ωB97M-V//ωB97X-D3(BJ) gives I atom loss from gas-phase GeBr₂I⁻ to give GeBr₂⁻ (remark: not checked against measurements) a dissociation energy at 0 K of 2.99 eV.
ωB97M-V//ωB97X-D3(BJ) predicts that formation of separated CF₃⁻ and CH₂OH from the weakly bound fragment complex CF₃CH₂OH⁻ in the gas phase (parent molecule: 2,2,2-trifluoroethanol) (remark: not checked against measurements; the ion is at best metastable) has a dissociation energy at 0 K of 1.96 eV.
ωB97M-V//ωB97X-D3(BJ) gives the dissociation of rearranged NiHCl⁺ into NiCl⁺ and H in the gas phase (remark: not checked against measurements) a dissociation energy at 0 K of 3.42 eV.
ωB97M-V//ωB97X-D3(BJ) predicts that the gas-phase dissociation PtOBr⁺ → PtO + Br⁺ (remark: not checked against measurements) has a dissociation energy at 0 K of 4.25 eV.
ωB97M-V//ωB97X-D3(BJ) gives the gas-phase dissociation N2H⁺ → NH + N⁺ (parent molecule: diazenyl radical) (remark: not checked against measurements) a dissociation energy at 0 K of 12.32 eV.
ωB97M-V//ωB97X-D3(BJ) predicts that the gas-phase dissociation HfCl4(NMe3)⁻ → HfCl3(NMe3)⁻ + Cl (remark: not checked against measurements) has a dissociation energy at 0 K of 5.22 eV.
ωB97M-V//ωB97X-D3(BJ) predicts that the gas-phase dissociation Sn(NEtMe)4⁻ → Sn(NEtMe)3⁻ + NEtMe (remark: not checked against measurements) has a dissociation energy at 0 K of 0.45 eV.
ωB97M-V//ωB97X-D3(BJ) gives I atom loss from gas-phase TeI₄⁻ to give TeI₃⁻ (remark: not checked against measurements) a dissociation energy at 0 K of 0.76 eV.
ωB97M-V//ωB97X-D3(BJ) predicts that the gas-phase dissociation C6F12O⁺ → (CF3)2CFCO⁺ + C2F5 (parent molecule: perfluoro(2-methyl-3-pentanone)) (remark: not checked against measurements) has a dissociation energy at 0 K of 0.71 eV.
ωB97M-V//ωB97X-D3(BJ) gives the gas-phase dissociation Rh(acac)3⁺ → Rh(acac)2⁺ + acac (acac: acetylacetonato) (remark: not checked against measurements; a ground state's spin is unsure) a dissociation energy at 0 K of 2.85 eV.
ωB97M-V//ωB97X-D3(BJ) gives the gas-phase dissociation InH(NEt2)⁻ → InH⁻ + NEt2 (remark: not checked against measurements) a dissociation energy at 0 K of 2.44 eV.
ωB97M-V//ωB97X-D3(BJ) predicts that the gas-phase dissociation mmp⁻ → CH3OCH2C(CH3)2 + O⁻ (parent molecule: 1-methoxy-2-methyl-2-propoxyl radical) (remark: not checked against measurements) has a dissociation energy at 0 K of 4.49 eV.
ωB97M-V//ωB97X-D3(BJ) predicts that the gas-phase dissociation Fe(CO)3(NMe3)⁻ → Fe(CO)2(NMe3)⁻ + CO (remark: not checked against measurements; the double hybrid and the other functionals disagree; spin-contaminated; a ground state's spin is unsure) has a dissociation energy at 0 K of 1.98 eV.
ωB97M-V//ωB97X-D3(BJ) gives the reaction CrO₂I₂⁺(g, rearranged) → CrOI₂(g) + O⁺(g) (remark: not checked against measurements; unsure, as CCSD(T) disagrees; the double hybrid and the other functionals disagree) a dissociation energy at 0 K of 7.93 eV.
ωB97M-V//ωB97X-D3(BJ) gives the gas-phase dissociation SnMe2(OH)2⁺ → SnMe(OH)2⁺ + CH3 (remark: not checked against measurements) a dissociation energy at 0 K of 0.56 eV.
ωB97M-V//ωB97X-D3(BJ) gives the gas-phase dissociation PCl2(OtBu)⁺ → PCl2⁺ + OtBu (remark: not checked against measurements) a dissociation energy at 0 K of 3.37 eV.